First-principles data

The reaction Hf(NMe2)4 → C8H23HfN4* + H* (by C-H scission; Hf(NMe2)4 = tetrakis(dimethylamido)hafnium) at a full inhibitor layer of butanal (bound by butanal → C4H7O* + ½ H2; 4.0 per nm²) on bare W(110) (1.48 nm² cell) was studied in optB88-vdW//r2SCAN+rVV10 (remark: not checked against measurements; an unconfirmed saddle), where its transition-state energy (relative to the separated reactants) equals 0.55 eV, its activation barrier (from the adsorbed state) equals 1.46 eV and its shift of the transition-state energy by the inhibitor (inhibited less uninhibited surface, each at its best site) equals 3.48 eV. Within rev-vdW-DF2//r2SCAN+rVV10, the reaction [C2H5O]* + MoCl5 → Cl* + [C2H5O]MoCl4 at a full inhibitor layer of ethanol (bound by EtOH + OH* → C2H5O* + H2O; 3.4 per nm²) on OH-terminated amorphous SiO2 (4.1 OH nm⁻²) (simulation cell cross-section 1.45 nm²) (remark: not checked against measurements; one patch of a glass that a learned potential made; the slab has a lower form) is found to have a transition-state energy (relative to the separated reactants) of 0.48 eV, an activation barrier (from the adsorbed state) of 1.03 eV, a reaction energy (from the separated reactants to the adsorbed products) of -0.70 eV and a reaction energy (from the separated reactants to the separated products) of 0.01 eV. Within rev-vdW-DF2//r2SCAN+rVV10, the reaction O-H* + HfCp(OMe)3 → O-Hf(OMe)3* + CpH (HfCp(OMe)3 = (cyclopentadienyl)trimethoxohafnium) at a full inhibitor layer of bis(dimethylamino)dimethylsilane (bound by SiMe2(NMe2)2 + H* → SiC4H12N* + C2H7N; 1.7 per nm²) on OH-terminated amorphous HfO2 (6.7 OH nm⁻²) (simulation cell cross-section 1.19 nm²) (remark: not checked against measurements; one patch of a glass that a learned potential made) is found to have a transition-state energy (relative to the separated reactants) of 0.59 eV, an activation barrier (from the adsorbed state) of 1.28 eV, a shift of the transition-state energy by the inhibitor (inhibited less uninhibited surface, each at its best site) of 1.86 eV, a reaction energy (from the separated reactants to the adsorbed products) of -1.37 eV and a reaction energy (from the separated reactants to the separated products) of -1.02 eV. Within optB88-vdW//r2SCAN+rVV10, the reaction O-H* + MoO2Cl2 → O-MoO2Cl* + HCl at a full inhibitor layer of pyrrole (bound by pyrrole + OH* → C4H4N* + H2O; 2.7 per nm²) on OH-terminated amorphous Al2O3 (7.2 OH nm⁻²) (simulation cell cross-section 1.11 nm²) (remark: not checked against measurements; one patch of a glass that a learned potential made; the slab has a lower form) is found to have a transition-state energy (relative to the separated reactants) of 0.02 eV, an activation barrier (from the adsorbed state) of 1.19 eV, a reaction energy (from the separated reactants to the adsorbed products) of -0.37 eV and a reaction energy (from the separated reactants to the separated products) of -0.04 eV. Within r2SCAN+rVV10, the reaction Si-H + CH3OH → Si-OCH3 + H2 of one molecule with one Si-H bond in amorphous SiN:H containing 20 at.% hydrogen (modeled as Si44N62H26) (average of 3 typical bonds) (remark: barely checked against measurements; the glass is a bond-switching model; probably about 0.2 eV too low, to judge by coupled cluster on molecules) is found to have a transition-state energy (relative to the free gas and the empty glass) of 1.92 eV and an activation barrier (from the molecule's lowest state beside the bond) of 2.10 eV. The reaction Si-O + HF → Si-F + H-O of one molecule with one Si-O bond in porous carbon-doped oxide (SiCOH) with a methyl-to-silicon ratio of 2:3 (Si27C18O45H54 supercell) (single typical site: bond length 1.62 Å, Si under attack with 3 O and 1 C neighbors, departing O with 2 Si neighbors and a bond angle of 139°) was studied in rev-vdW-DF2 on r2SCAN+rVV10 geometries (remark: barely checked against measurements; the glass is a bond-switching model; probably about 0.2 eV too low, to judge by coupled cluster on molecules; the highest of 2 saddles), where its transition-state energy (relative to the free gas and the empty glass) equals 0.90 eV and its activation barrier (from the molecule's lowest state beside the bond) equals 1.36 eV. Within optB88-vdW//r2SCAN+rVV10, the reaction [C6H5N]H* + Hf(NEtMe)4 → [C6H5N]Hf(NEtMe)3* + HNEtMe (Hf(NEtMe)4 = tetrakis(ethylmethylamido)hafnium) at a full inhibitor layer of aniline (bound by aniline → C6H6N* + ½ H2; 1.9 per nm²) on clean Ru(0001) surface (simulation cell cross-section 1.57 nm²) (remark: not checked against measurements) is found to have a transition-state energy (relative to the separated reactants) of -0.64 eV, an activation barrier (from the adsorbed state) of 0.72 eV, a reaction energy (from the separated reactants to the adsorbed products) of -1.66 eV and a reaction energy (from the separated reactants to the separated products) of -0.88 eV. Within r2SCAN+rVV10, the reaction Si-C + H2 → Si-H + H-C of one molecule with one Si-C bond in Si32C16O48H32 model of organosilicate glass (SiCOH) in which one bridge in four is CH2 (site selected as typical, Si–C distance 1.88 Å, first shell of 2 O and 2 C for the attacked Si, 2 H and 2 Si for the leaving C, Si–C–neighbor angles 107°, 108°, 118°) (remark: barely checked against measurements; the glass is a bond-switching model; other bonds change too; probably about 0.2 eV too low, to judge by coupled cluster on molecules) is found to have a transition-state energy (relative to the free gas and the empty glass) of 2.92 eV and an activation barrier (from the molecule's lowest state beside the bond) of 3.03 eV. The reaction Ru(EtCp)2 → C14H17Ru* + H* (by C-H scission, and then H2O leaves to the gas; Ru(EtCp)2 = bis(ethylcyclopentadienyl)ruthenium) at a full inhibitor layer of acetylacetone (enol) (bound by Hacac + OH* → C5H7O2* + H2O; 2.8 per nm²) on native copper oxide modeled as Cu2O(100) with 5.6 bridging OH nm⁻² (simulation cell cross-section 1.43 nm²) was studied in r2SCAN+rVV10 (remark: not checked against measurements), where its transition-state energy (relative to the separated reactants) equals 2.20 eV, its activation barrier (from the adsorbed state) equals 2.84 eV, its shift of the transition-state energy by the inhibitor (inhibited less uninhibited surface, each at its best site) equals 1.69 eV, its reaction energy (from the separated reactants to the adsorbed products) equals 1.43 eV and its reaction energy (from the separated reactants to the separated products) equals 3.05 eV. Within HSE06-D3(BJ)//r2SCAN+rVV10, the reaction [C6H4S]H* + RuO4 → [C6H4S]ORuO2(OH)* at a full inhibitor layer of benzenethiol (bound by PhSH + NH2* → C6H5S* + NH3; 3.4 per nm²), less one molecule per cell, on amorphous Si3N4 with 4.3 NH2 and 4.3 NH per nm² (1.16 nm² cell) (remark: not checked against measurements; from a constrained structure, not a true saddle; its edge-sharing tetrahedra may be unusually reactive; one patch of a glass that a learned potential made; the slab has a lower form; the true top may be higher) is found to have a transition-state energy (relative to the separated reactants) of 0.32 eV and an activation barrier (from the adsorbed state) of 0.87 eV. The reaction MoO2(acac)2 → C10H13MoO6* + H* (by C-H scission; MoO2(acac)2 = bis(acetylacetonato)dioxomolybdenum) at a full inhibitor layer of acetic acid (bound by AcOH → C2H3O* + O* + ½ H2; 3.9 per nm²) on clean Mo(110) surface (simulation cell cross-section 1.54 nm²) was studied in optB88-vdW//r2SCAN+rVV10 (remark: not checked against measurements), where its transition-state energy (relative to the separated reactants) equals 0.58 eV, its activation barrier (from the adsorbed state) equals 3.32 eV, its shift of the transition-state energy by the inhibitor (inhibited less uninhibited surface, each at its best site) equals 6.32 eV and its reaction energy (from the separated reactants to the adsorbed products) equals 0.04 eV. The reaction [C2H5O]* + RuCp2 → C5H5* + [C2H5O]Ru(C5H5) (RuCp2 = bis(cyclopentadienyl)ruthenium) at a full inhibitor layer of ethanol (bound by EtOH → C2H5O* + ½ H2; 6.7 per nm²) on bare TiN(100) (1.78 nm² cell) was studied in optB88-vdW//r2SCAN+rVV10 (remark: not checked against measurements; from a constrained structure, not a true saddle), where its transition-state energy (relative to the separated reactants) equals 6.44 eV and its activation barrier (from the adsorbed state) equals 7.05 eV. The reaction [C2H3O2]* + Hf(NMe2)4 → NMe2* + [C2H3O2]Hf(NMe2)3 (Hf(NMe2)4 = tetrakis(dimethylamido)hafnium) at a full inhibitor layer of acetic acid (bound by AcOH + OH* → C2H3O2* + H2O; 3.4 per nm²), less one molecule per cell, on amorphous WO3 with 4.1 × 10¹⁴ OH/cm² (model of W native oxide) (simulation cell cross-section 1.46 nm²) was studied in rev-vdW-DF2//r2SCAN+rVV10 (remark: not checked against measurements; from a constrained structure, not a true saddle; may be too low, as electrons probably enter the slab's coarsely sampled conduction band; one patch of a glass that a learned potential made), where its transition-state energy (relative to the separated reactants) equals 0.42 eV and its activation barrier (from the adsorbed state) equals 1.69 eV. The reaction [C4H9S]* + Ru(tmm)(CO)3 → [C4H9S]Ru(tmm)(CO)2* + CO (Ru(tmm)(CO)3 = tricarbonyl(trimethylenemethane)ruthenium) at a full inhibitor layer of butanethiol (bound by BuSH + OH* → C4H9S* + H2O; 3.0 per nm²) on hydroxylated monoclinic ZrO2(-111), with 4.5 bridging OH per nm² (1.33 nm² cell) was studied in HSE06-D3(BJ)//r2SCAN+rVV10 (remark: not checked against measurements; an unconfirmed saddle), where its transition-state energy (relative to the separated reactants) equals 0.98 eV and its activation barrier (from the adsorbed state) equals 1.88 eV. Within optB88-vdW//r2SCAN+rVV10, the reaction HfCl4 → HfCl3* + Cl* at a full inhibitor layer of hexafluoroacetylacetone (enol) (bound by Hhfac → C5HO2F6* + ½ H2; 2.7 per nm²), less one molecule per cell, on clean Cu(111) surface (simulation cell cross-section 1.48 nm²) (remark: not checked against measurements; the inhibitors move aside, over an unknown barrier) is found to have a transition-state energy (relative to the separated reactants) of -0.60 eV, an activation barrier (from the adsorbed state) of 0.26 eV, a shift of the transition-state energy by the inhibitor (inhibited less uninhibited surface, each at its best site) of 0.11 eV and a reaction energy (from the separated reactants to the adsorbed products) of -0.70 eV. The reaction Si-C + H2O → Si-OH + H-C of one molecule with one Si-C bond in amorphous hydrogenated silicon carbide (a-SiC:H) containing 42 at.% hydrogen (Si40C44H60 model) (average of 3 typical bonds) was studied in r2SCAN+rVV10 (remark: barely checked against measurements; the glass is a bond-switching model; probably about 0.2 eV too low, to judge by coupled cluster on molecules), where its transition-state energy (relative to the free gas and the empty glass) equals 2.54 eV and its activation barrier (from the molecule's lowest state beside the bond) equals 2.88 eV. The reaction SiHCl3(g) → SiHCl2* + Cl* (dissociative adsorption) at two neighbouring atoms of a step's edge (bare Si and bare Si) on stepped (000-1) surface of 4H-SiC (bilayer step height), all other surface sites capped by H (periodic surface cell, 2.62 nm²) was studied in RPBE//r2SCAN+rVV10 (remark: r2SCAN+rVV10 missed its lab check on barriers; a lower path may exist; a spin crossing wasn't calculated; a structure isn't fully relaxed; its electronic state is in doubt), where its transition-state energy (relative to the separated reactants) equals 0.53 eV. The reaction RuO3(OH)* + H2 → (RuO3(OH)·H2)* (with its H-H bond parted) on AlN(0001), with NH2 on three in four of the top Al atoms and NH3 on the rest, carrying the product of N-H* + RuO4 → N-RuO3(OH)* (simulation cell cross-section 1.00 nm²) was studied in rev-vdW-DF2//r2SCAN+rVV10 (remark: not checked against measurements; a higher saddle may lie on the way; the polar slab has an unscreened field; the reference surface relaxed to a lower form; the surface rearranged as it relaxed), where its transition-state energy (relative to the separated reactants) equals 0.49 eV and its largest barrier from a minimum on the path itself equals 0.51 eV. The reaction O-[C4H12NSi]* + Ru(EtCp)2 → O-Ru(EtCp)* + [C4H12NSi]EtCp (Ru(EtCp)2 = bis(ethylcyclopentadienyl)ruthenium) at a full inhibitor layer of bis(dimethylamino)dimethylsilane (bound by SiMe2(NMe2)2 + H* → SiC4H12N* + C2H7N; 3.1 per nm²) on OH-terminated amorphous Ta2O5 (4.7 OH nm⁻²) (simulation cell cross-section 1.27 nm²) was studied in ωB97M-V//r2SCAN+rVV10 (remark: not checked against measurements; from a constrained structure, not a true saddle; one patch of a glass that a learned potential made; the slab has a lower form), where its transition-state energy (relative to the separated reactants) equals 5.32 eV and its activation barrier (from the adsorbed state) equals 6.07 eV. Within rev-vdW-DF2//r2SCAN+rVV10, the reaction O-H* + Ru(tmm)(CO)3 → O-Ru(CO)3(tmm·H)* (Ru(tmm)(CO)3 = tricarbonyl(trimethylenemethane)ruthenium) at a full inhibitor layer of butanethiol (bound by BuSH + OH* → C4H9S* + H2O; 5.2 per nm²) on amorphous InGaZnO4 with 6.9 OH per nm² (1.16 nm² cell) (remark: not checked against measurements; from a constrained structure, not a true saddle; one patch of a glass that a learned potential made; the slab has a lower form) is found to have a transition-state energy (relative to the separated reactants) of 4.64 eV, an activation barrier (from the adsorbed state) of 5.12 eV and a shift of the transition-state energy by the inhibitor (inhibited less uninhibited surface, each at its best site) of 4.25 eV.